Simulation summary

Li5NpO6 (P3_112, trigonal) (element: Np) was studied in harmonic phonons in HSE06 (as a correction to r2SCAN's), where its 1D u_rms (Np, 0 K, HSE06) equals 0.0261 Å and its 1D u_rms (Np, 298 K, HSE06) equals 0.064 Å.